Q: What does HSE06 + transition-state theory with a kT/h prefactor give for Si dangling bond back-bonded to two Si and one O near the HfSiO4/Si(001) interface (0.7 Å into the Si from interface 1, the upper (001) face of Si against HfSiO4, total charge 0, reaction: among the atoms of Si• + HCl, a step that breaks O-Hf and O-H and forms Si-H and Si-Cl) (remark: one path at one site in one model; a more direct path may be much lower; not checked against measurements)?
A: The log10 of the reverse-reaction rate per second with zero-point vibrational energy correction, 125 °C is -2.1 and the log10 of the reverse-reaction rate per second with zero-point vibrational energy correction, 400 °C is 4.2.

Task: estimate the RPBE + transition-state theory with a kT/h prefactor result for a Si dangling bond (backed by two Si and one Ge, a centre of the Pb family) near the interface of Si0.5Ge0.5(001)/SiO2 interface with Si0.5Ge0.5 pseudomorphically strained to Si (0.9 Å into the Si0.5Ge0.5 from interface 1, total charge 0, reaction: Si-F + H2O → Si-OH + HF) (remark: one path at one site in one model; not checked against measurements).
Answer: log10 of the reverse-reaction rate per second with zero-point vibrational energy correction, 125 °C 3.3 and log10 of the reverse-reaction rate per second with zero-point vibrational energy correction, 400 °C 7.4

Q: What does HSE06 + transition-state theory with a kT/h prefactor give for a Si dangling bond (backed by three Si, a centre of the Pb family) near the interface of (110) silicon with a SiO2 overlayer (0.9 Å into the Si from interface 1, total charge 0, reaction: Si• + NH3 → Si-NH2 + H) (remark: one path at one site in one model; the bonds that change differ from those named; the released atom ends up bonded, not free; the products have a lower arrangement; not checked against measurements)?
A: The log10 of the reverse-reaction rate per second with zero-point vibrational energy correction, 125 °C is 10.8 and the log10 of the reverse-reaction rate per second with zero-point vibrational energy correction, 400 °C is 11.9.